DFT results

Q: What does rev-vdW-DF2 give for Hf₂Sn₃S₆Se₄ (P3m1, trigonal) (at a pressure of 3 GPa)?
A: The mean electron effective mass is 0.48 electron masses.

Task: estimate the MACE-MPA-0 (machine-learned potential) result for Nb₂CoCu (I4/mmm, tetragonal) (-3% [110] uniaxial strain).
Answer: volume 14.6 Å³ per atom